First-principles data

[r²SCAN+U] MnSb₂O₆Te [C2/c]: electric field gradient (EFG) Vzz at manganese nuclei = 10.8 ×10²¹ V/m², (Vxx − Vyy)/Vzz at the Mn site = 0.86, Mn quadrupolar coupling magnitude = 85.9 MHz, highest Mn NQR frequency = 23.3 MHz, electric field gradient (EFG) Vzz at antimony nuclei = -35.3 ×10²¹ V/m², (Vxx − Vyy)/Vzz at the Sb site = 0.10
[r2SCAN] Sc6As3P2Te [C2/m]: electric field gradient (EFG) Vzz at phosphorus nuclei = -0.34 ×10²¹ V/m², (Vxx − Vyy)/Vzz at the P site = 0.39, electric field gradient (EFG) Vzz at tellurium nuclei = 1.54 ×10²¹ V/m², (Vxx − Vyy)/Vzz at the Te site = 0.29
[r²SCAN+rVV10] BiLa₆As₂Te₃ [C2/m]: electric field gradient (EFG) Vzz at bismuth nuclei = 5.25 ×10²¹ V/m², (Vxx − Vyy)/Vzz at the Bi site = 0.03, Bi quadrupolar coupling magnitude = 53.6 MHz, highest Bi NQR frequency = 8.93 MHz, electric field gradient (EFG) Vzz at arsenic nuclei = 0.97 ×10²¹ V/m², (Vxx − Vyy)/Vzz at the As site = 0.82
[r²SCAN+rVV10] C15H11NO2 [P-1]: electric field gradient (EFG) Vzz at nitrogen nuclei = -6.79 ×10²¹ V/m², (Vxx − Vyy)/Vzz at the N site = 0.17, N quadrupolar coupling magnitude = 3.35 MHz, highest N NQR frequency = 2.66 MHz
[r²SCAN+U] CoZnMg₁₄O₁₆ [P4/mmm]: electric field gradient (EFG) Vzz at zinc nuclei = -0.26 ×10²¹ V/m², (Vxx − Vyy)/Vzz at the Zn site = 0.02, Zn quadrupolar coupling magnitude = 0.767 MHz, highest Zn NQR frequency = 0.230 MHz, electric field gradient (EFG) Vzz at cobalt nuclei = 10.7 ×10²¹ V/m², (Vxx − Vyy)/Vzz at the Co site = 0.10
[r2SCAN] ZrMgBi₂O₆ [R3]: electric field gradient (EFG) Vzz at magnesium nuclei = 0.68 ×10²¹ V/m², (Vxx − Vyy)/Vzz at the Mg site = 0.00, Mg quadrupolar coupling magnitude = 3.28 MHz, highest Mg NQR frequency = 0.985 MHz, electric field gradient (EFG) Vzz at zirconium nuclei = 6.38 ×10²¹ V/m², (Vxx − Vyy)/Vzz at the Zr site = 0.00
[r2SCAN] La(CO₃)(OH) (lanthanum hydroxide carbonate) [P2₁2₁2₁]: electric field gradient (EFG) Vzz at lanthanum nuclei = -14.2 ×10²¹ V/m², (Vxx − Vyy)/Vzz at the La site = 0.52, La quadrupolar coupling magnitude = 70.7 MHz, highest La NQR frequency = 14.7 MHz, electric field gradient (EFG) Vzz at hydrogen nuclei = 3.98 ×10²¹ V/m², (Vxx − Vyy)/Vzz at the H site = 0.03
[r2SCAN] AgPt₂Pd₉ [P4/mmm]: electric field gradient (EFG) Vzz at silver nuclei = 0.99 ×10²¹ V/m², (Vxx − Vyy)/Vzz at the Ag site = 0.00
[r²SCAN+rVV10] RbEuGeS4 [P21]: electric field gradient (EFG) Vzz at rubidium nuclei = 2.64 ×10²¹ V/m², (Vxx − Vyy)/Vzz at the Rb site = 0.41, Rb quadrupolar coupling magnitude = 8.52 MHz, highest Rb NQR frequency = 4.38 MHz, electric field gradient (EFG) Vzz at germanium nuclei = -2.53 ×10²¹ V/m², (Vxx − Vyy)/Vzz at the Ge site = 0.65
[r2SCAN] ordered Mg₀.₅Zn₂.₅Ga₄ [I-4]: electric field gradient (EFG) Vzz at magnesium nuclei = -0.84 ×10²¹ V/m², (Vxx − Vyy)/Vzz at the Mg site = 0.00, Mg quadrupolar coupling magnitude = 4.05 MHz, highest Mg NQR frequency = 1.22 MHz
[r2SCAN] RhRa₃O₆ [C2/m]: electric field gradient (EFG) Vzz at rhodium nuclei = -1.53 ×10²¹ V/m², (Vxx − Vyy)/Vzz at the Rh site = 0.07
[r2SCAN] Al₅Ag₂La [Immm]: electric field gradient (EFG) Vzz at lanthanum nuclei = 6.78 ×10²¹ V/m², (Vxx − Vyy)/Vzz at the La site = 0.74, La quadrupolar coupling magnitude = 33.8 MHz, highest La NQR frequency = 6.81 MHz, electric field gradient (EFG) Vzz at silver nuclei = -1.09 ×10²¹ V/m², (Vxx − Vyy)/Vzz at the Ag site = 0.82
[r2SCAN] RhRb₂Te₃O₁₂ [R-3m]: electric field gradient (EFG) Vzz at tellurium nuclei = -19.9 ×10²¹ V/m², (Vxx − Vyy)/Vzz at the Te site = 0.11
[r2SCAN] LaPtGa3 [I-4m2]: electric field gradient (EFG) Vzz at lanthanum nuclei = 0.74 ×10²¹ V/m², (Vxx − Vyy)/Vzz at the La site = 0.00, La quadrupolar coupling magnitude = 3.71 MHz, highest La NQR frequency = 0.795 MHz
[r2SCAN] Al₃Zr₂Si₂ [C2/m]: electric field gradient (EFG) Vzz at zirconium nuclei = -4.90 ×10²¹ V/m², (Vxx − Vyy)/Vzz at the Zr site = 0.19, Zr quadrupolar coupling magnitude = 20.9 MHz, highest Zr NQR frequency = 6.21 MHz, electric field gradient (EFG) Vzz at silicon nuclei = 0.86 ×10²¹ V/m², (Vxx − Vyy)/Vzz at the Si site = 0.84
[r²SCAN+U] Ti₃Na₂Cl₈ [C2/m]: electric field gradient (EFG) Vzz at sodium nuclei = -0.46 ×10²¹ V/m², (Vxx − Vyy)/Vzz at the Na site = 0.14, Na quadrupolar coupling magnitude = 1.17 MHz, highest Na NQR frequency = 0.585 MHz
[r²SCAN+rVV10] Sc₃Na₃TeSe₈ [R-3m]: electric field gradient (EFG) Vzz at sodium nuclei = -0.179 ×10²¹ V/m², (Vxx − Vyy)/Vzz at the Na site = 0.42, Na quadrupolar coupling magnitude = 0.451 MHz, highest Na NQR frequency = 0.232 MHz, electric field gradient (EFG) Vzz at scandium nuclei = 0.164 ×10²¹ V/m², (Vxx − Vyy)/Vzz at the Sc site = 0.50
[r2SCAN] AlAuPd [P-62m]: electric field gradient (EFG) Vzz at palladium nuclei = 3.00 ×10²¹ V/m², (Vxx − Vyy)/Vzz at the Pd site = 0.76, Pd quadrupolar coupling magnitude = 47.9 MHz, highest Pd NQR frequency = 13.2 MHz
[r2SCAN] Ga₂Zn₈Ir [C2/m]: electric field gradient (EFG) Vzz at gallium nuclei = -8.66 ×10²¹ V/m², (Vxx − Vyy)/Vzz at the Ga site = 0.64, Ga quadrupolar coupling magnitude = 35.8 MHz, highest Ga NQR frequency = 19.1 MHz
[r2SCAN] Ni₂LaCaSb₂ [P6₃/mmc]: electric field gradient (EFG) Vzz at antimony nuclei = -3.20 ×10²¹ V/m², (Vxx − Vyy)/Vzz at the Sb site = 0.00, Sb quadrupolar coupling magnitude = 42.1 MHz, highest Sb NQR frequency = 12.6 MHz
[r2SCAN] AlAu₄Ba₂Ge₃ [P-4m2]: electric field gradient (EFG) Vzz at barium nuclei = 2.64 ×10²¹ V/m², (Vxx − Vyy)/Vzz at the Ba site = 0.97, Ba quadrupolar coupling magnitude = 15.1 MHz, highest Ba NQR frequency = 8.64 MHz, electric field gradient (EFG) Vzz at aluminum nuclei = -1.61 ×10²¹ V/m², (Vxx − Vyy)/Vzz at the Al site = 0.00
[r2SCAN] HfCaF₆ [Cmme]: electric field gradient (EFG) Vzz at calcium nuclei = 2.19 ×10²¹ V/m², (Vxx − Vyy)/Vzz at the Ca site = 0.31, Ca quadrupolar coupling magnitude = 2.16 MHz, highest Ca NQR frequency = 0.458 MHz, electric field gradient (EFG) Vzz at hafnium nuclei = 23.8 ×10²¹ V/m², (Vxx − Vyy)/Vzz at the Hf site = 0.19
[r²SCAN+rVV10] ordered Cs₀.₅K₀.₅InI₄ [R-3]: electric field gradient (EFG) Vzz at cesium nuclei = -2.42 ×10²¹ V/m², (Vxx − Vyy)/Vzz at the Cs site = 0.00, Cs quadrupolar coupling magnitude = 0.201 MHz, highest Cs NQR frequency = 0.043 MHz, electric field gradient (EFG) Vzz at potassium nuclei = -0.081 ×10²¹ V/m², (Vxx − Vyy)/Vzz at the K site = 0.00
[r2SCAN] Sr2Pt4Ge3As [P-4m2]: electric field gradient (EFG) Vzz at strontium nuclei = -1.09 ×10²¹ V/m², (Vxx − Vyy)/Vzz at the Sr site = 0.37, Sr quadrupolar coupling magnitude = 8.07 MHz, highest Sr NQR frequency = 1.33 MHz, electric field gradient (EFG) Vzz at arsenic nuclei = -8.82 ×10²¹ V/m², (Vxx − Vyy)/Vzz at the As site = 0.00